rev-vdW-DF2 gives the dissociation of adsorbed CCHCHCHCHCC into adsorbed CCHCHCCHCC and H on Ru(10-15) (remark: not checked against measurements) a reaction energy for separately adsorbed reactants and products of -0.38 eV.

r2SCAN+rVV10 predicts that the reaction C5H9O2* + H* → tBuCOOH at a full inhibitor layer of pivalic acid (bound by tBuCOOH + OH* → C5H9O2* + H2O; 3.3 per nm²) on a-HfO2 (6.7 OH/nm²) (A = 1.19 nm² per cell) (remark: this method missed its lab check on layers' densities and losses; one patch of a glass that a learned potential made) has a ΔE_rxn (separated products) of 2.52 eV.

rev-vdW-DF2 gives the reaction Mo(N(CH3)2)* → Mo* + N(CH3)2* on Mo(110) precovered with 10.7 O per nm² (in-plane cell area 1.12 nm²) (remark: this method puts whole depositions too far uphill; the layer rearranges into a higher form than its reference, and a lower one may exist; the layer has a lower arrangement that the search missed) a reaction energy for separately adsorbed reactants and products of 0.31 eV.

rev-vdW-DF2 gives the reaction cyclo[CCCCHCHCH]* → CCHCHCHCC* on Si-terminated tetragonal WSi2(112) (remark: not checked against measurements) a reaction energy for separately adsorbed reactants and products of 0.82 eV.

HSE06-D3(BJ)//r2SCAN+rVV10 gives the reaction [C5H7O2]* + WF6 → F* + [C5H7O2]WF5 at a full inhibitor layer of acetylacetone (enol) (bound by Hacac + NH2* → C5H7O2* + NH3; 3.4 per nm²) on a-Si3N4 slab terminated by NH2 (4.3 nm⁻²) and NH (4.3 nm⁻²) (A = 1.16 nm² per cell) (remark: not checked against measurements; its edge-sharing tetrahedra may be unusually reactive; one patch of a glass that a learned potential made; the slab has a lower form) a reaction energy before product desorption, relative to the separated reactants of -0.63 eV and a ΔE_rxn (separated reactants → separated products) of -0.12 eV.

rev-vdW-DF2 predicts that COH* → OH* + C* on O-precovered Rh(111) (6.0 O/nm²) (in-plane cell area 1.01 nm²) (remark: not checked against measurements) has a reaction energy for separately adsorbed reactants and products of 1.13 eV.

r2SCAN+rVV10 gives the ligand transfer O* + BF3 → O-BF2* + F*, which hands F to a top In atom (originally bonded to 5 O) on clean bixbyite In2O3(111) (surface area of 1.78 nm² per cell) (remark: not checked against measurements; the ligand ends on another atom) an E(product) − E(separated reactants) of -1.69 eV.

rev-vdW-DF2 gives the reaction MoO(NH)(OH)Cl2* → MoO(NH)Cl2* + OH* on Mo/N-terminated β-Mo2N(001) (remark: this method puts whole depositions too far uphill) a reaction energy for separately adsorbed reactants and products of -0.35 eV.